Computed values

orthorhombic ZrPtSi (space group Pnma) / r2SCAN (remark: metallic, and in good metals electrons carry most of the heat) / ratio of bulk modulus to shear modulus 1.81 / longitudinal speed of sound 5.66 km s⁻¹ / shear-wave speed c$_s$ 3.19 km s⁻¹ / v$_m$ 3.55 km s⁻¹ / Debye temperature (Θ$_D$) 417 K / lower limit of lattice thermal conductivity 1.0 W/m·K
trigonal AgZnRhF$_6$ (space group P$\bar{3}$1c) / r2SCAN / electron occupation of the 2p subshell per fluorine atom 5.6 / centroid of the occupied F 2p PDOS (E$_{VBM}$ = 0) -4.84 eV